Compound; Space group; Case; Method; Remark; Result
D022 titanium trialuminide; -; D0_22 structure; DFT-r2SCAN; not checked against measurements; "combined area of the spin-up and spin-down Fermi surfaces 21.4 Å⁻²; ⟨vF⟩ 5.70 ×10⁵ m/s; DOS at EF 0.394 states/(eV atom)"
clean alpha-Al2O3 (0001); -; ordered monolayer of the phosphonic acid C4H11O3P (R-PO(OH)2 → RPO3H* + H*, R = butyl, H* on a surface anion), 2.56 molecules/nm², 1 per cell; BEEF-vdW on rev-vdW-DF2 geometries; "this kind of calculation missed its lab check; such changes were mostly too negative; protons moved, so the layer isn't quite the equation's product; includes a rearrangement of the surface"; coating-induced vacuum level shift without band bending -0.36 eV
clean amorphous InGaZnO4 surface; -; "F atom (bonded to C; F-C 1.34 Å; one of 3 alike) of intact adsorbed hexafluoroacetylacetone (enol), θ = 0.86 nm⁻²"; PBEsol ΔSCF on r2SCAN+rVV10 geometries; "its lab check passed, but had no case like this; one small patch, and a learned potential made the glass; at best metastable, as a reacted form is lower; a bond of the surface opens"; F 1s core-electron binding energy (CEBE) from the adsorbate-free substrate's vacuum level on a scale anchored to one measured line 693.49 eV
silicon; #227; ordered alloy formed by replacing 1 out of every 16 Si atoms with B, cell formula Si15B, SG F-43m, charge 0, tensile axis [111], other σij = 0; DFT-r2SCAN; -; "true stress at 15% tensile strain 20.9 GPa; true stress at 16.2% tensile strain 21.0 GPa; true stress at 17.5% tensile strain 21.0 GPa; true stress at 18.8% tensile strain 20.5 GPa; true stress at 20% tensile strain 19.9 GPa"
H_i in the interfacial region of Si3N4 on Si(001); -; 1.3 Å deep in the amorphous Si3N4 measured from interface #2, number of bonds: 1 to N for charge +1 e, 1 to Si for charge -1 e; DFT-r2SCAN; "one site in one model; shallow levels aren't counted"; Fermi-level-independent charge state within the band gap of Si 1 e
monoclinic HfO2; P21/c; interstitial C, charge +2, atom: Hf with 7 O at 2.02 to 2.25 Å and 1 C at 2.62 Å, 2.6 Å from the defect; DFT-r2SCAN; -; "Hf Bader charge q (ground state) 2.61 e; defect-induced change in the Bader charge on hafnium -0.04 e"
(11-20)-oriented vanadium disilicide surface; #180; outer planes as cut: V2Si2/Si2/VSi2/V2Si4 at depths of 0.0/0.1/1.2/2.3 Å; r2SCAN+rVV10//rev-vdW-DF2; not checked against measurements; surface energy σ 2.41 J/m^2
gas-phase dissociation HfCl(OMe)⁻ → Hf(OMe) + Cl⁻; -; -; ωB97M-V//ωB97X-D3(BJ); not checked against measurements; ΔE_diss(0 K) 2.32 eV
organosilicate glass (SiCOH) with CH3/Si = 1 (Si22C22O33H66 model); -; reaction Si-CH3 + NH3 → Si-NH2 + CH4 of one molecule with one Si-CH3 bond, one bond chosen for a low TS, 1.84 Å long, coordination 3 O + 1 C at the attacked Si and 3 H + 1 Si at the leaving C, angles to the bond at that C 110°, 111°, 113°; r2SCAN on r2SCAN+rVV10 geometries; "not checked against measurements; the glass is a bond-switching model"; pre-reactive complex energy relative to the separated reactants (free molecule and empty glass) 0.06 eV
decomposition of adsorbed RuCl2(CO)2 to adsorbed RuCl2(CO) and adsorbed CO on Ru(0001) with 9.8 preadsorbed O atoms per nm²; -; surface cell area 1.02 nm²; r2SCAN+rVV10//rev-vdW-DF2; "this method puts whole depositions too far uphill; the layer rearranges into a higher form than its reference, and a lower one may exist"; reaction energy with each species adsorbed separately -0.37 eV
adsorbate-free Cu (111) facet; -; "surface Cu atom (bonded to 9 Cu, and to C of the adsorbate; 0.1 Å above the adsorbate-free surface's top heavy atom) beside intact adsorbed CF3, θ = 1.14 nm⁻²"; RPBE ΔSCF on r2SCAN+rVV10 geometries; its lab check passed, but had no case like this; "BE(Cu 2p3/2) relative to the Fermi edge with single-line experimental calibration 932.96 eV; Cu 2p3/2 core-level shift with respect to the substrate line 0.15 eV"
4-formula-unit SrTiO3 perovskite supercell with 1 Zr substituted for Ti; -; (001) layer strained to match SrVO3 in plane, space group P4, pseudocubic setting with a ≤ b; r2SCAN+rVV10; "not checked against measurements; for one orientation of the dopants; the cell is polar, so this may be a frozen ferroelectric's response; omits the quantum motion that keeps real SrTiO3 non-polar; includes local shifts around the defects"; P_ionic from formal oxidation states 15.0 μC/cm²
In at the coincidence interface of Mo(001) with TiN(001); -; one solute atom per 0.79 nm², matched at 8:9 surface cells, rotated by 45°, TiN strained by -0.7% and -0.7%; DFT-r2SCAN; "not checked against measurements; an idealized interface, with no sites tried inside the TiN"; free-surface segregation energy of a solute from a substitutional site in bulk Mo to the TiN fracture surface (negative if bound) -0.15 eV
a-InGaZnO (In:Ga:Zn = 1:1:4); -; "In atom (bonded to 5 O; to 6 O without the defect; 2.22 Å from the defect) at an O vacancy (charge +2; the missing O was bonded to 1 In, 1 Ga and 1 Zn; nearest metals In at 2.2 Å, Zn at 2.3 Å, Ga at 2.8 Å, Zn at 3.1 Å and Zn at 3.4 Å)"; LAK on r2SCAN geometries; "such values missed their lab check, which had only other elements; a learned potential made the glass"; ¹¹⁵In NQCC (C_Q) 304 MHz
lutetium-doped GaN, rocksalt phase, doping level 25% of cation sites; -; σ = 0, single SQS configuration, Ga36Lu12N48; DFT (LDA); not checked against measurements; a 4.335 Å
Sn4P3; R-3m; r2SCAN structure; LAK; -; "areal ballistic conductance for transport normal to the (0001) plane 0.248 ×10¹⁵ S/m²; areal ballistic conductance for transport normal to the (10-10) plane 0.375 ×10¹⁵ S/m²; areal ballistic conductance for transport normal to the (11-20) plane 0.387 ×10¹⁵ S/m²; areal ballistic conductance for transport normal to the (10-11) plane 0.374 ×10¹⁵ S/m²"